Computed values

When interstitial Br diffusion in titanium monosilicide (Pnma) (at rest Br takes a site of Si and pushes that atom out, at the highest saddle for diffusion along [010], Br next to 2 Si and 4 Ti, host Ti displaced off the lattice sites) is calculated with DFT (r2SCAN), the vibrational quantum of Br for the lower of two modes orthogonal to the reaction coordinate (rigid host) is 30 meV and the upper local-mode energy ħω_⊥ of bromine transverse to the path (frozen host) is 42 meV.
We ran DFT (r2SCAN) on interstitial Br diffusion in copper (Fm-3m) (on the way Br takes a site of Cu and pushes that atom out, at the highest saddle for diffusion in three dimensions, Br next to 12 Cu, host Cu displaced off the lattice sites) and found that its lowest of the three local vibrational mode energies of Br (host atoms fixed) is 14 meV, its Br vibrational energy ħω (middle of three modes, frozen host lattice) is 14 meV and its highest Br vibrational frequency ħω in the rigid-lattice approximation is 18 meV.
We ran DFT (r2SCAN) on the Br interstitial (Br_i) in tantalum carbide (Fm-3m) (most stable site, Br takes a site of C and pushes that atom out, Br next to 6 C and 6 Ta, host C displaced off the lattice sites) and found that its lowest of the three local vibrational mode energies of Br (host atoms fixed) is 29 meV, its Br vibrational energy ħω (middle of three modes, frozen host lattice) is 31 meV and its highest Br vibrational frequency ħω in the rigid-lattice approximation is 33 meV.